First-principles data

Within DFT (PBE), wurtzite InP is found to have an elastic constant C33 of 119.0 GPa, an elastic constant C44 of 25.92 GPa, an isotropic Poisson ratio (VRH) of 0.277, a Vickers hardness predicted by an empirical model of 4.669 GPa, a longitudinal sound velocity vl (polycrystalline) of 4.704 km s⁻¹ and a transverse sound velocity vt of the polycrystalline aggregate of 2.611 km s⁻¹. As measured, InP (F-43m) has a longitudinal speed of sound of 5.13 km/s and a transverse speed of sound of 3.1 km/s. As measured, InP (zincblende, F-43m) has a Poisson's ratio of 0.369 (single crystal, 300 K, stress and transverse strain within {111} plane, from measured elastic constants, ultrasonic wave velocities) and a hardness of 520 kgf/mm², or 5.1 GPa.
Ga1 In1 La1 Pd1 (space group Cmmm) was studied in vdW-DF (remark: doubtful: it relaxed to a cell whose proportions differ from the given one's by over 8%), where its formation enthalpy equals -0.66 eV per atom.
Within DFT (LDA), thiospinel CoNi₂S₄ (P = 8 GPa) is found to have an electronic DOS in a window of about ±0.4 eV centered on the Fermi energy of 0.467 states/eV per atom.
V2CGe (space group P63/mmc) (on the lattice of Cr2CGe) was studied in DFT (r2SCAN), where its average nearest-neighbour interatomic distance equals 2.139 Å and its average distance from the V site to its 3 nearest neighbors equals 2.005 Å.
Ge2 Mn3 Ni1 O8 (space group Imma) was studied in PBE+U, where its formation enthalpy equals -1.98 eV per atom.
S2 Ta1 (space group Pa-3) was studied in PET-OMAD-S (machine-learned potential) (remark: doubtful: it includes the strain energy of another functional's geometry), where its energy difference ΔE with respect to the trigonal prismatic 2H phase equals 448.2 meV/atom.
CuAlTe2 (space group P3m1) (-0.5% biaxial strain in the (0001) plane) was studied in DFT (PBEsol) (remark: without LO-TO splitting), where its highest Γ-point phonon frequency equals 353 cm-1.
Within DFT (r2SCAN), Au1 Pd1 (space group Imma) is found to have a crystal density of 15.54 g/cm3, an average nearest-neighbour interatomic distance of 2.838 Å, a unit-cell parameter a of 5.695 Å, a cell length b of 8.026 Å and a cell length c of 5.676 Å.